First-principles data

rhombohedral MgSc₂SnO₆ (R3) | hybrid DFT (HSE06) (remark: doubtful: it includes the strain energy of another functional's geometry) | formation energy -2.95 eV atom⁻¹